[rev-vdW-DF2] TaNbCN in I-4m2 (remark: doubtful: it includes the strain energy of another functional's geometry): energy of mixing ΔE_mix (reference states: Nb2CN and Ta2CN, both in space group P4/mmm) = -6.499 meV per atom